LAK on r²SCAN geometries predicts that a Ga atom (bonded to 4 O; 3.21 Å from the defect) at interstitial H (charge -1; as a hydroxyl; nearest metals Ga at 2.5 Å, Ga at 2.6 Å, Ga at 2.8 Å, Ga at 3.0 Å and Ga at 3.2 Å) in amorphous indium gallium oxide with an atomic In:Ga ratio of 1:5 (remark: such values missed their lab check; a learned potential made the glass; metals trap two of the electrons, and in HSE06 such forms are almost never as stable as charge +1; includes a lasting rearrangement of the glass) has a quadrupole coupling C_Q of ⁷¹Ga of -17.9 MHz.
DD-r²SCAN + one-dimensional multiphonon theory with HSE06 coupling predicts that the point defect Cu(Ti) in anatase TiO₂ (net magnetization 4 μB (q = +1), 3 μB (q = 0)) (remark: the same atoms are lower as another defect; from an extrapolated curve; other routes probably dominate; such values missed their lab check badly, and real capture can be far faster) has a direct multiphonon capture cross-section at 300 K (electron capture at charge +1) of 2.2e-24 cm².
harmonic transition-state theory on optB88-vdW//rev-vdW-DF2 predicts that the reaction SiHCl3* → SiHCl2* + Cl* on Si-terminated TaSi2(10-12) precovered with 7.9 CH3 per nm² (1.53 nm² cell) (remark: the same calculation in rev-vdW-DF2 missed its lab check on clean surfaces' barriers; the surface itself rearranges; the layer rearranges into a higher form than its reference, and a lower one may exist; an adsorbed state may be short-lived; the layer has a lower arrangement that the search missed; the barrier may be too high, as the path starts above the reactants' lowest state; the barrier may be too low, as DFT didn't follow the whole path) has a log10 of the backward rate constant in s⁻¹ (300 °C, per site at unit coverages) of -2.6.
ωB97X-D3(BJ) gives gaseous Sc(vinyl)3⁻ (doublet, rearranged, anion of: trivinylscandium) a Hirshfeld charge on the Sc atom of 0.25 e and a Hirshfeld spin population on the Sc atom of 0.89.
RPBE on r²SCAN geometries gives amorphous Ru₅₀Zr₅₀ with one Zr atom replaced by K (unweighted average over sites) (remark: not checked against measurements; a learned potential made the glass; only 1 site gave a value) a substitution energy (against bulk K and bulk Zr) of 4.46 eV.
a mean-field microkinetic model on r²SCAN+rVV10//rev-vdW-DF2 (worse than guessing on published processes) gives thermal ALD of MoSi2 on Si-terminated hexagonal MoSi2(10-11) from MoI4, then Si2H6 (doses: 10 Pa for 2 s then 100 Pa for 10 s, with 5 s purges) (remark: this model missed its lab check; growth from the precursor alone may be false; saturation is unsure, as dense layers rebuild the surface; no growth of MoSi2; that may be false, as this functional puts deposition too far uphill) a net Mo growth per cycle (100 °C) of 0.00 atoms/nm² and a net Si growth per cycle (100 °C) of 0.00 atoms/nm².
r²SCAN+rVV10 on rescaled r²SCAN geometries gives P trapped at a vacancy of Ti in TiSi in Pnma (P next to 2 Si and 6 Ti, one Si atom moved from its own site to a site of Ti, including the vacancy's formation, P taken from P2 gas, removed Ti referred to the pure element) (remark: not checked against measurements) a solution energy (without zero-point energy) of 2.52 eV and a solution energy (with zero-point energy from r2SCAN) of 2.55 eV.
DFT (r2SCAN) predicts that an O atom (bonded to 2 In, 1 Ga and 1 Zn; 3.36 Å from the defect) at an O vacancy (charge 0; the missing O was bonded to 2 In and 1 Zn; nearest metals In at 2.0 Å, Zn at 2.3 Å, In at 2.6 Å, Zn at 2.6 Å and In at 3.0 Å) in amorphous In-Ga-Zn oxide (In:Ga:Zn = 2:1:3) (remark: not checked against measurements; a learned potential made the glass; it may ionize in a larger cell; with the core hole its sign may differ) has an initial-state O 1s binding-energy shift (relative to its element's mean in the defect-free film) of 0.22 eV and an initial-state O 1s binding-energy shift (relative to the same atom without the defect) of 0.21 eV.
r²SCAN with a full core hole gives a random O atom in amorphous InGaZnO4 (cooled at 270 K/ps) (defect-free) (remark: such values missed their lab check; a learned potential made the glass) a scatter (1σ) of the centroid of the O K-edge absorption (over 64 sites) of 0.24 eV, a centroid of the O K-edge absorption (over 528 to 548 eV, with 1 eV broadening, calibrated to ZnO's measured peak, mean over the 3 sites where it's bonded to 2 Ga and 1 Zn) of 538.62 eV, a centroid of the O K-edge absorption (over 528 to 548 eV, with 1 eV broadening, calibrated to ZnO's measured peak, mean over the 4 sites where it's bonded to 3 Ga) of 538.73 eV, a centroid of the O K-edge absorption (over 528 to 548 eV, with 1 eV broadening, calibrated to ZnO's measured peak, mean over the 8 sites where it's bonded to 2 In and 1 Ga) of 538.43 eV, a centroid of the O K-edge absorption (over 528 to 548 eV, with 1 eV broadening, calibrated to ZnO's measured peak, mean over the 3 sites where it's bonded to 2 In, 1 Ga and 1 Zn) of 538.34 eV and a centroid of the O K-edge absorption (over 528 to 548 eV, with 1 eV broadening, calibrated to ZnO's measured peak, mean over the 3 sites where it's bonded to 2 In and 2 Zn) of 538.34 eV.
r²SCAN+rVV10 predicts that a surface F atom (bonded to Hf, and to Hf of the adsorbate; 0.4 Å above the adsorbate-free surface's top heavy atom) beside intact adsorbed Hf(NEtMe)4 on fluorinated monoclinic HfO2(-111), with 18.3 F per nm² (coverage 0.76 per nm²) (remark: the surface is metastable, as it has a lower form; a bond of the surface opens) has a bond length F-Hf of 1.99 Å and a bond length F-Hf (to the adsorbate) of 2.38 Å.
r²SCAN on r²SCAN+rVV10 geometries predicts that a Ta atom (in C16H40N4Ta, which has no bond to the surface; bonded to 4 N) of reacted Ta(NtBu)(NEt2)3 (turned into C16H40N4Ta (with H from the slab, with no bond to the surface)) on β-Si₃N₄(0001) (6.0 OH/nm², 6.0 NH/nm²) (adsorbed at an areal density of 0.67/nm²) (remark: the surface is metastable, as it has a lower form; other products may be lower) has a Bader charge of Ta (ground state) of 2.37 e, a Bader charge of Ta (with the core hole, counting its charge) of 2.13 e and an adsorbate's gain of Bader electrons with the core hole (which overstates the charge transfer) of 0.06.
rev-vdW-DF2 predicts that the reaction Ru(EtCp)(dmpd)* → Ru(EtCp)* + dmpd* on Ru(10-15) precovered with 5.9 CO per nm² (1.69 nm² cell, dmpd: 2,4-dimethylpentadienyl) (remark: this method missed its lab check on clean surfaces' barriers; the barrier may be too high, as the path starts above the reactants' lowest state; any barrier to entering the layer is left out; only an estimate, as no saddle converged) has an energy of the transition state relative to the gas-phase reactant of -3.26 eV.
DFT (r2SCAN) predicts that the Oᵢ–Si(Al) pair in alpha-Al₂O₃ (charge +1, C1 symmetry, local vibrational mode: the 2nd highest of 2, shared by the defect's O and Si) (remark: its lab check passed, but had no case like this) has an isotope shift of the harmonic wavenumber (³⁰Si in place of ²⁸Si at the defect's Si) of -11.2 cm-1 and an isotope shift of the harmonic wavenumber (¹⁸O in place of ¹⁶O at the defect's O) of -7.7 cm-1.
r²SCAN on rescaled PBEsol geometries gives a freestanding 2.94-nm-thick (100)-oriented thin film of Ni in #225 (thickness of 17 atomic planes) a largest atomic magnetic moment of 0.81 μB, a lowest atomic magnetic moment (negative if opposed to the largest) of 0.74 μB and a net sum of the atomic magnetic moments (per 17-atom cell) of 12.76 μB.
DFT (r2SCAN) predicts that an In atom (neighbours O at 2.13, 2.14, 2.15 and 2.20 Å; nearest metal Zn at 2.98 Å; 2.73 Å from the defect) with the most spin in its sphere at an O vacancy holding one H (charge 0; as H on metal; the missing O was bonded to 1 In and 3 Zn; nearest metals Zn at 1.9 Å, Zn at 2.2 Å, Zn at 2.2 Å, In at 2.7 Å and Zn at 3.1 Å) in amorphous indium zinc oxide with an atomic In:Zn ratio of 1:5 (remark: a learned potential made the glass; it may ionize in a larger cell; this form is never the stable one in HSE06) has a net s spin on the atom (in its PAW sphere) of 0.076 electrons, a net p spin on the atom (in its PAW sphere) of 0.058 electrons and a net d spin on the atom (in its PAW sphere) of 0.009 electrons.
r²SCAN on HSE06 geometries predicts that the V(Ga)–Be(Ga) pair in wurtzite GaN (charge -1, spin 3/2, about C1 symmetry, nucleus: Ga with 4 N at 1.92 to 1.95 Å, 5.23 Å from the atom with the most spin) (remark: the isotropic part lacks core polarization; in a test radical the isotropic part was over 25% off the all-electron value) has an isotropic ⁶⁹Ga hyperfine coupling a of -33.7 MHz and an axial ⁶⁹Ga hyperfine coupling b (A∥ = a + 2b) of 0.36 MHz.
r²SCAN+rVV10 predicts that a single Mo adatom on Au(111) under 3% of biaxial tension (remark: the adatom is metastable, as it's lower once it enters or rearranges the surface; functionals disagree on its spin) has an energy change on exchange with a surface atom of -1.135 eV.
r²SCAN+rVV10 gives polar orthorhombic (Pca21) HfO2 with Er on 6.25% of the cation sites and compensating vacancies on 1.56% of the O sites ((001) film at 0% biaxial strain, one quasi-random Hf30Er2O63 cell, uniform polarization reversal with the polar and spacer layers swapping roles) (remark: 4f levels left out) a volume per cation site (at the transition state) of 33.46 Å³ and a calculated band gap (at the transition state) of 4.33 eV.
RPBE gives the point defect Be(Nb) in bcc Nb (remark: the same calculation in PBEsol missed its lab check) a relaxation volume of -7.5 Å³, a slope of the formation energy with tensile biaxial strain in the (110) plane of 40 meV/% and a slope of the formation energy with tensile strain under uniaxial stress along [100] of 23 meV/%.
rev-vdW-DF2 gives N-terminated ε-TaN(10-11) with one Ta atom 3.3 Å below the surface replaced by W (remark: this method missed its lab check on pure metals) a substitution energy (W taken from solid W, Ta returned to solid Ta) of 1.43 eV.
DFT (r2SCAN) gives an O vacancy in amorphous In-Si oxide (In:Si = 14:1) (mean over sites, Fermi level at the conduction band minimum, against ½O2) (remark: a learned potential made the glass; not checked against measurements; some of its traps are shallow in r2SCAN, and may ionise in a larger cell) a formation energy (charge 0) of 3.57 eV.
r²SCAN on r²SCAN+rVV10 geometries predicts that the reaction Si-O + CH3OH → Si-OCH3 + H-O of one molecule with one Si-O bond in a-SiO₂ with OH:Si = 1:6 (Si₃₆O₇₅H₆ cell) (attack on Si bonded to 4 O, cleaving one typical 1.64 Å bond to O that bridges 2 Si at 132°) (remark: barely checked against measurements; the glass is a bond-switching model; probably about 0.2 eV too low, to judge by coupled cluster on molecules; leaves out any barrier to the bond's final parting; includes a lasting rearrangement of the glass) has a transition-state energy (relative to the free gas and the empty glass) of 1.94 eV.
ωB97M-V//r²SCAN+rVV10 gives the reaction InCH3(g) → InCH3* (adsorption of a growth species) on clean (110) face of InAs (in-plane supercell area 1.57 nm²) (remark: not checked against measurements) an adsorption energy (negative if bound) of -1.56 eV.
PBEsol ΔSCF on r²SCAN+rVV10 geometries predicts that a C atom (bonded to 3 C and N; C-C 1.52 to 1.53 Å, C-N 1.53 Å) of intact adsorbed SiH2(NHtBu)2 on pristine (010) facet of Pnma NiSi (smallest lattice constant b) (adsorbed at an areal density of 0.44/nm²) (remark: its lab check passed, but had no case like this; the thin slab distorts; the surface is metastable, as it has a lower form) has a core-level C 1s binding energy (from the Fermi level, calibrated to one measured line) of 286.69 eV.
RPBE//rev-vdW-DF2 predicts that the reaction NbCp(CO)4(g) + 10/3 SiH2I2(g) → NbSi2(s) + 5/3 CH3CCH(g) + 4/3 SiI2(g) + 4 CO(g) + 1/2 H2(g) + 4 HI(g) (remark: this method missed its lab check, putting depositions too far uphill) has an electronic reaction energy of 7.69 eV, a reaction free energy with each gas at 1 bar (200 °C) of 2.36 eV, a reaction free energy with each gas at 1 bar (300 °C) of 1.34 eV and a reaction free energy with each gas at 1 bar (400 °C) of 0.33 eV.
DFT (r2SCAN) predicts that an O atom (bonded to 3 In; 2.82 Å from the defect) at an O vacancy holding one H (charge -1; as H on metal; the missing O was bonded to 2 In and 1 Ga; nearest metals In at 1.9 Å, In at 2.0 Å, Ga at 2.8 Å, In at 3.4 Å and In at 3.4 Å) in amorphous In-Ga oxide (In:Ga = 2:1) (remark: not checked against measurements; a learned potential made the glass; it may ionize in a larger cell; metals trap two of the electrons, and in HSE06 such forms are almost never as stable as charge +1; includes a lasting rearrangement of the glass; without the cell's charged background, about 0.2 eV higher per unit of positive charge; with the core hole its sign may differ) has an initial-state O 1s binding-energy shift (relative to its element's mean in the defect-free film) of -0.24 eV and an initial-state O 1s binding-energy shift (relative to the same atom without the defect) of 0.00 eV.
PBE0-D3(BJ)//ωB97X-D3(BJ) predicts that the gas-phase dissociation Hf(OMe)4(SMe2) → Hf(OMe)3(SMe2) + OCH3 (remark: not checked against measurements) has a bond dissociation energy at 0 K of 4.85 eV.
DFT (r2SCAN) gives the W–W solute pair (both atoms on Cu lattice sites) in Cu in #225 (cell with 108 lattice sites, actual separation 2.48 Å, nominal site separation 2.53 Å, 4 mutual host neighbours) (remark: this method missed its lab check on indium's pairs in Cu and Ag; the interaction reaches far, so further shells and periodic images may matter) a binding energy (positive if they attract) of 1.054 eV.
harmonic transition-state theory on optB88-vdW//rev-vdW-DF2 gives the dissociation of adsorbed CHCHCHCHCH into adsorbed CHCHCHCH and CH on the Al-terminated Ni₂Al₃(10-11) surface (remark: the same calculation in rev-vdW-DF2 missed its lab check on barriers) a log10 of the forward rate constant in s⁻¹ (200 °C) of 4.6, a log10 of the forward rate constant in s⁻¹ (300 °C) of 6.1, a log10 of the forward rate constant in s⁻¹ (400 °C) of 7.3 and a log10 of the backward rate constant in s⁻¹ (300 °C, per site at unit coverages) of -0.4.
r²SCAN+rVV10 gives Mn ad-cluster of 2 atoms on Ir(111) (lowest-energy 2D structure, lying flat) a shortest Mn-Mn distance within the cluster of 2.94 Å, a shortest distance to a surface Ir atom of 2.51 Å, a net Bader charge on the cluster of 1.44 e, a net Hirshfeld spin moment on the cluster of 0.0 μB and an adhesion energy against the free cluster frozen in this shape (positive if bound) of 7.44 eV.
rev-vdW-DF2 gives N(CH₃)₂ on C/Mo(321) at an C precoverage of 7.2 atoms/nm² (slab cell with a surface area of 1.67 nm²) (remark: this method missed its lab check on clean surfaces; the surface itself rearranges) a formation energy (against CH4(g), NH3(g) and H2(g)) of -0.42 eV.
DFT-PBEsol predicts that Ca-Sn codoped zincblende AlN with 8.33% and 8.33% of the cations replaced, respectively (stress-free, Al₄₀Ca₄Sn₄N₄₈ SQS supercell, one configuration) (remark: not checked against measurements) has an energy relative to the wurtzite phase of 34.2 meV per formula unit.